When MoWSeTe3 (P3m1, no. 156) (+1% biaxial strain parallel to (0001)) is calculated with HSE06@PBE (remark: doubtful: the step to a band edge, which was taken from another method's bands, may not hold here), the calculated VBM–CBM gap is 1.0 eV.
When HfSiO4 (hafnium(IV) silicate) (I4_1md, no. 109) (at 15 GPa) is calculated with HSE06@PBE, the calculated VBM–CBM gap is 5.4 eV. Measurements on HfSiO4 (amorphous) at ambient pressure find a band gap of 6.0 eV.
We ran PBE+D3 on SiO2 (silicon(IV) oxide) (P6_422, no. 181) (+2.4% uniaxial deformation along [1-100]) and found that its calculated VBM–CBM gap is 5.5 eV. In experiments on unstrained SiO2 (quartz, P3121), the band gap is 9.0 eV (approximate).
When the niobium tantalum silicide NbTa3Si4 (Pmmm, no. 47) is calculated with PBE, the calculated VBM–CBM gap is 0.0 eV.
When PbSnBi2 (R3m) (at 4 GPa) is calculated with r²SCAN, the calculated VBM–CBM gap is 0.0 eV.
We ran PBEsol on intermetallic TaCoAl10 (R-3, no. 148) (-0.8% biaxial strain parallel to (0001)) and found that its calculated VBM–CBM gap is 0.0 eV.
We ran GLLB-SC on HfCl4 (hafnium(IV) chloride) (P2/c, no. 13) (-0.5% uniaxial deformation along [001]) and found that its calculated VBM–CBM gap is 6.3 eV.
When an isolated sheet of GeSb2Se2Te2 is calculated with PBE (remark: doubtful: the gap is so narrow that the bands may be crossed or inverted), the calculated VBM–CBM gap is 0.1 eV.